First-principles data

r²SCAN+U gives monoclinic Ag3Ni(PO4)2 [C2/m, #12] (remark: has imaginary modes; without LO-TO splitting) a highest optical phonon frequency at Γ of 1038 cm^-1. r²SCAN+rVV10 gives rhombohedral CdInSbS [R3m, #160] a minimum indium–sulfur bond distance d_min of 2.53 angstrom, a minimum cadmium–sulfur bond distance d_min of 2.66 angstrom and a minimum indium–antimony bond distance d_min of 2.75 angstrom.